First-principles data

r2SCAN meta-GGA gives TlEuOs₂O₈ (C2/c) a mean Bader charge on thallium atoms of 0.88 e, a mean Bader charge on europium atoms of 2.01 e, a mean Bader charge on osmium atoms of 2.58 e and a mean Bader charge on oxygen atoms of -1.01 e. r2SCAN meta-GGA predicts that Nb₃Mn₃C (I4₁md) has a mean Bader charge on niobium atoms of 0.97 e, a mean Bader charge on manganese atoms of -0.32 e and a mean Bader charge on carbon atoms of -1.96 e. r2SCAN+U predicts that Sr2InWO6 (P21/c) has a mean Bader charge on strontium atoms of 1.63 e, a mean Bader charge on indium atoms of 1.98 e, a mean Bader charge on tungsten atoms of 2.86 e and a mean Bader charge on oxygen atoms of -1.35 e. r2SCAN+rVV10 predicts that C₂H₃ClCuN (Pnma) has a mean Bader charge on copper atoms of 0.73 e, a mean Bader charge on carbon atoms of 0.51 e, a mean Bader charge on nitrogen atoms of -1.40 e, a mean Bader charge on hydrogen atoms of 0.11 e and a mean Bader charge on chlorine atoms of -0.67 e. r2SCAN meta-GGA predicts that KCu₃Se₂ (C2/m) has a mean Bader charge on potassium atoms of 0.80 e, a mean Bader charge on copper atoms of 0.30 e and a mean Bader charge on selenium atoms of -0.85 e. r2SCAN meta-GGA gives Ag₅Al₇ (Amm2) a mean Bader charge on silver atoms of -0.83 e and a mean Bader charge on aluminum atoms of 0.59 e. r2SCAN+rVV10 gives CsKGeS₃ (C2/m) a mean Bader charge on cesium atoms of 0.82 e, a mean Bader charge on potassium atoms of 0.84 e, a mean Bader charge on germanium atoms of 1.41 e and a mean Bader charge on sulfur atoms of -1.02 e. r2SCAN meta-GGA predicts that K3Zn2F7 (I4/mmm) has a mean Bader charge on potassium atoms of 0.89 e, a mean Bader charge on zinc atoms of 1.51 e and a mean Bader charge on fluorine atoms of -0.81 e. r2SCAN+rVV10 predicts that CuTiSn₂S₅ (Cmc2₁) has a mean Bader charge on copper atoms of 0.54 e, a mean Bader charge on titanium atoms of 1.82 e, a mean Bader charge on tin atoms of 1.20 e and a mean Bader charge on sulfur atoms of -0.95 e. r2SCAN meta-GGA predicts that Mg₂Co₂In (Immm) has a mean Bader charge on magnesium atoms of 1.54 e, a mean Bader charge on cobalt atoms of -1.23 e and a mean Bader charge on indium atoms of -0.62 e. r2SCAN meta-GGA gives Hf₃Au₄ (I4/mmm) a mean Bader charge on hafnium atoms of 1.37 e and a mean Bader charge on gold atoms of -1.00 e. r2SCAN meta-GGA predicts that NbV₂Ga₃ (Cmmm) has a mean Bader charge on niobium atoms of 0.56 e, a mean Bader charge on vanadium atoms of 0.64 e and a mean Bader charge on gallium atoms of -0.61 e.